- Ta3Mo [Immm]: G0W0 from r2SCAN excited-electron lifetime at 2 eV from one-shot GW 10.4 fs, λ_IMFP of electrons at an energy of 2 eV (G0W0) 6.7 nm, λ_IMFP of electrons at an energy of 5 eV (G0W0) 0.9 nm, inelastic lifetime τ of 2 eV holes in the G0W0 approximation 3.7 fs, hole λ_inel (2 eV, G₀W₀) 1.1 nm
- AuGeTe [Pmn21]: G0W0 from r2SCAN excited-electron lifetime at 2 eV from one-shot GW 7.5 fs, λ_IMFP of electrons at an energy of 2 eV (G0W0) 3.3 nm, λ_IMFP of electrons at an energy of 5 eV (G0W0) 1.0 nm, inelastic lifetime τ of 2 eV holes in the G0W0 approximation 5.8 fs, hole λ_inel (2 eV, G₀W₀) 2.4 nm